DFT results

formula	symmetry	functional	remark	total magnetic moment per atom [μ_B/atom]
Zr₃PtB₃	P1	r2SCAN meta-GGA	the magnetic order is undecided	0.01
Cu₂Au₂TiO₄	P4₂/n	r2SCAN+U	-	0.00